Calculated properties

Compound & System & Theory & Remark & Mass density [g/cm^3] \\
\hline
amorphous Ti$_{45}$W$_{30}$N$_{25}$ (a-Ti$_{45}$W$_{30}$N$_{25}$) & melt-quenched & PBEsol & its elements have begun to separate, so it may depend on the cell's size; a learned potential made the glass & 9.94 \\
amorphous Ti48W12N40 & melt-quenched & PBEsol & a learned potential made the glass & 7.23 \\